bare W(110) surface, Mo(CO)6 adsorbed on a full inhibitor layer of acetic acid (bound by AcOH → C2H3O2* + ½ H2; 7.4 per nm²), less one molecule per cell,, 10 Pa gas pressure, 1.48 nm² cell
functional: transition-state theory on r²SCAN+rVV10
remark: not checked against measurements; with estimated vibrations
log10 θeq of the intact molecule at 250 °C, neglecting reactions: -9.8

NH2-terminated α-cristobalite SiO2(101) (4.9 NH2/nm²), HfCl4 adsorbed, 10 Pa gas pressure, 1.63 nm² cell
functional: transition-state theory on r²SCAN+rVV10
remark: not checked against measurements; the slab has a lower form; the surface is metastable, as it has a lower form
log10 θeq of the intact molecule at 250 °C, neglecting reactions: 0.0